copper germanium sulfide (010) surface (Fdd2, no. 43), 16.7 Å film by PBEsol => electron affinity 4.75 eV
B4PAsSb2 (R3m), (11-20) surface, 8.7 Å film by HISS => electron affinity 4.31 eV
Ga₄N₃P (11-20) surface (R3m, no. 160), 5.0 Å film by HSE06 => electron affinity 3.95 eV
K₄ThO₄ (010) surface (C2/m, no. 12), 5.6 Å film by r2SCAN => electron affinity 1.36 eV
Ge₄Si (001) surface (I4₁/amd, no. 141), 14.0 Å film, hydrogen-capped by r2SCAN+rVV10+SOC => electron affinity 3.62 eV
Rb₅Cl₄I (110) surface (I4/mmm, no. 139), 10.1 Å film by r2SCAN => electron affinity 1.00 eV
Cs₂NaCrF₆ (110) surface (Fm-3m, no. 225), 6.1 Å film by HSEsol => electron affinity 1.40 eV
ScInAl₂N₄ (010) surface (C2/m, no. 12), 6.1 Å film by HISS => electron affinity 3.04 eV
ScBiS₃ (100) surface (P2₁/m, no. 11), 12.2 Å film by PBEsol => electron affinity 5.77 eV
Hg₃ZnSe₂Te₂ (11-20) surface (R3m, no. 160), 11.0 Å film by HSE06 => electron affinity 4.33 eV
Pb₇S₅Se₂ (110) surface (P-1, no. 2), 8.2 Å film by PBEsol => electron affinity 3.72 eV
Bi₂O₂BrI (P4mm, no. 99), freestanding sheet, 1 layer by rVV10 (remark: doubtful) => electron affinity 5.22 eV
copper(II) tantalate (100) surface (P-1, no. 2), 14.6 Å film by HSE06 (remark: not the ground state) => electron affinity 3.94 eV
Li₂CaAg₂As₂ (10-11) surface (R-3m, no. 166), 11.2 Å film by GAM => electron affinity 3.37 eV
Sn2PtS6 (C2/m), sheet, 2 layers by rVV10 => electron affinity 5.10 eV
tin monosulfide (Cmc2₁, no. 36), freestanding sheet, 3 layers by r2SCAN => electron affinity 3.34 eV; vs experimental value: SnS (Pnma): electron affinity = 3.65 eV (single crystal, 300 K, XPS and IPES)